Calculated properties

TiNbC2 (10-10) (R-3m, #166), film thickness 3.6 Å by PET-MAD-S 1.6 (machine-learned potential) => surface formation energy 3.1 J m⁻²
MnFeCo (100) (Fmm2, #42), film thickness 6.8 Å by DFT-PBE (remark: doubtful: it includes the strain energy of another functional's geometry) => surface formation energy 2.4 J m⁻²
Li4CaN2 (110) (I41/amd, #141), film thickness 6.6 Å by DFT-PBEsol => surface formation energy 1.6 J m⁻²
Hf3O8 (010) (Cmmm, #65), film thickness 11.2 Å by SevenNet-0 (machine-learned potential) => surface formation energy 0.8 J m⁻²
tetragonal WO3 (100) (P4/ncc, #130), film thickness 7.9 Å by PET-OMat-S (machine-learned potential) => surface formation energy 0.9 J m⁻²
tetragonal MgH2 (100), film thickness 20.1 Å by SevenNet-l3i5 (machine-learned potential) => surface formation energy 0.5 J m⁻²
In2PAs (11-20) (R-3m, #166), film thickness 9.8 Å by DFT-PBEsol => surface formation energy 0.7 J m⁻²
trigonal Te (P3121), (0001) surface, 21.8 Å film by PBEsol+SOC (remark: doubtful: it includes the strain energy of another functional's geometry) => surface formation energy 0.4 J m⁻²
Ti (P6/mmm), (10-10) surface, 18.5 Å film by DFT-PBEsol (remark: doubtful: it includes the strain energy of another functional's geometry) => surface formation energy 2.6 J m⁻²; vs experiment: Ti (phase not stated): mean surface energy = 1.69 J/m² (at the melting point)
Ni2AlAs (Pmc21), (010) surface, 5.7 Å film by MACE-MPA-0 (machine-learned potential) => surface formation energy 0.8 J m⁻²
HgZnTe2 (R3m), (11-20) surface, 4.4 Å film by DFT-PBEsol => surface formation energy 0.2 J m⁻²
PtPdGeSi (010) (Pmc21, #26), film thickness 12.2 Å by DFT-PBEsol => surface formation energy 1.7 J m⁻²
VS2 (P42/mnm), (100) surface, 14.2 Å film by DFT-PBE (remark: doubtful: it includes the strain energy of another functional's geometry) => surface formation energy 0.2 J m⁻²
RuNiGe2 (100) (Pmn21, #31), film thickness 4.7 Å by DFT-PBEsol => surface formation energy 1.9 J m⁻²
IrNi2Cu (Pmmm), (110) surface, 6.4 Å film by MACE-MPA-0 (machine-learned potential) => surface formation energy 1.8 J m⁻²
RuB2 (100) (Pmmn, #59), film thickness 5.7 Å by rVV10 (remark: doubtful: it includes the strain energy of another functional's geometry) => surface formation energy 2.7 J m⁻²
LaScTe (100) (P4/nmm, #129), film thickness 6.7 Å by DFT-r2SCAN => surface formation energy 0.9 J m⁻²
CaGe (Cmcm), (001) surface, 7.9 Å film by SevenNet-0 (machine-learned potential) => surface formation energy 0.7 J m⁻²
NbTaC2 (110) (P4/mmm, #123), film thickness 11.2 Å by DFT-PBEsol (remark: doubtful: it includes the strain energy of another functional's geometry) => surface formation energy 1.9 J m⁻²
AuCu3-type YIn3 (111), film thickness 7.9 Å by PET-OMAD-S (machine-learned potential) => surface formation energy 0.8 J m⁻²
TiSiO4 (100) (Cmmm, #65), film thickness 12.6 Å by DFT-PBEsol (remark: doubtful: it includes the strain energy of another functional's geometry) => surface formation energy 1.0 J m⁻²
In2NAs (11-20) (R3m, #160), film thickness 3.9 Å by PET-OMAD-S (machine-learned potential) => surface formation energy 0.4 J m⁻²
MnAu2 (001) (I4/mmm, #139), film thickness 17.4 Å by DFT-r2SCAN (remark: doubtful: it includes the strain energy of another functional's geometry) => surface formation energy 1.3 J m⁻²
Na6SbBi (P-6m2), (11-20) surface, 5.4 Å film by DFT-PBEsol => surface formation energy 0.3 J m⁻²
SnGeO4 (100) (P-421m, #113), film thickness 4.7 Å by DFT (LDA) (remark: doubtful: it includes the strain energy of another functional's geometry) => surface formation energy 1.0 J m⁻²
BaAg2TiSe4 (001) (I222, #23), film thickness 4.2 Å by CHGNet 0.3.0+D3(BJ) (machine-learned potential) => surface formation energy 0.4 J m⁻²
NaBiSSe (11-20) (R3m, #160), film thickness 4.1 Å by DFT-PBEsol => surface formation energy 0.3 J m⁻²
CuInF4 (100) (C2/m, #12), film thickness 13.7 Å by DFT-PBEsol => surface formation energy 0.7 J m⁻²
CdZnO2 (11-20) (R3m, #160), film thickness 5.0 Å by DFT (LDA) => surface formation energy 1.0 J m⁻²
α2-Ti3Al (0001), film thickness 6.9 Å by DFT (LDA) (remark: doubtful: it includes the strain energy of another functional's geometry) => surface formation energy 2.3 J m⁻²
MoSn2 (0001) (P6222, #180), film thickness 9.9 Å by DFT-PBEsol => surface formation energy 1.3 J m⁻²
Al3P2As (P3m1), (11-20) surface, 9.8 Å film by r²SCAN+D3(BJ) (remark: doubtful: it includes the strain energy of another functional's geometry) => surface formation energy 1.1 J m⁻²